Crystal, Space group, Functional, Calculated width of the largest electronic gap close to E_F [eV], Calculated energy gap between occupied and unoccupied states [eV], Highest spin moment of any atom [μ_B]
Cs6Fe2O5, "Cm, No. 8", SCAN0, 3.814, 3.814, 3.585